DFT results

Q: What does scalar-relativistic ωB97M-V give for a pair of neutral Ru and La atoms in vacuum (different orbitals for different spins, lowest state found) (remark: unlike r2SCAN's)?
A: The 2M_S at R = 0.7 Å is 3.

Q: What does scalar-relativistic MP2 give for a pair of neutral K and Ga atoms in vacuum (different orbitals for different spins, lowest state found) (remark: unlike r2SCAN's)?
A: The 2M_S at R = 0.3 Å is 0.00.